Calculated properties

| compound | theory | remark | 298 K reaction enthalpy [kJ mol⁻¹] |
|---|---|---|---|
| gas-phase formation of WOF₃I and AlFI₂ from WOF₄ and AlI₃ via ligand exchange | CCSD(T)//ωB97X-D3(BJ) | not checked against measurements | 0.6 |
| the gas-phase protolysis BCl2F + HF → BClF2 + HCl | PW6B95-D3(BJ)//ωB97X-D3(BJ) | - | -65.6 |
| reaction of TaBr₃Cl₂ with HCl to form TaBr₂Cl₃ and HBr in the gas phase | CCSD(T)//ωB97X-D3(BJ) | the same calculation in ωB97M-V missed its lab check on transition metals' reaction enthalpies | 1.0 |
| reaction of SiHCl(OCH₃)₂ with CH₃OH to form SiH(OCH₃)₃ and HCl in the gas phase | PW6B95-D3(BJ)//ωB97X-D3(BJ) | - | -6.4 |
| gas-phase formation of SiF₂(CH₂CH₃)₂ and Zn(C₂H₅)F from SiF₃CH₂CH₃ and Zn(C₂H₅)₂ via ligand exchange | CCSD(T)//ωB97X-D3(BJ) | not checked against measurements | 44.7 |
| reaction of NbCl₃I₂ with HI to form NbCl₂I₃ and HCl in the gas phase | CCSD(T)//ωB97X-D3(BJ) | the same calculation in ωB97M-V missed its lab check on transition metals' reaction enthalpies | -2.7 |
| gas-phase protolysis Pt(CH3)CpCl2 + HCl → PtCpCl3 + CH4 | r2SCAN-D4//ωB97X-D3(BJ) | the same calculation in ωB97M-V missed its lab check on transition metals' reaction enthalpies | -20.8 |
| reaction of SiH₃N(CH₃)₂ with CH₃C(O)OH to form SiH₃OC(CH₃)(O) and HN(CH₃)₂ in the gas phase | PW6B95-D3(BJ)//ωB97X-D3(BJ) | - | -34.8 |
| reaction of Sc(NH₂)Cl₂ with NH₃ to form Sc(NH₂)₂Cl and HCl in the gas phase | CCSD(T)//ωB97X-D3(BJ) | the same calculation in ωB97M-V missed its lab check on transition metals' reaction enthalpies | 106.1 |
| reaction of RuOF₄ with HI to form RuOF₃I and HF in the gas phase | PBE0-D3(BJ)//ωB97X-D3(BJ) | the same calculation in ωB97M-V missed its lab check on transition metals' reaction enthalpies | -82.4 |
| the gas-phase addition MoO2Cl2 + HCOOH → MoO(HCOO)(OH)Cl2 | PBE0-D3(BJ)//ωB97X-D3(BJ) | not checked against measurements | 3.6 |
| reaction of ReCl₅ with H₂O₂ to form Re(OOH)Cl₄ and HCl in the gas phase | PW6B95-D3(BJ)//ωB97X-D3(BJ) | the same calculation in ωB97M-V missed its lab check on transition metals' reaction enthalpies; strong spin-orbit coupling is left out | -17.4 |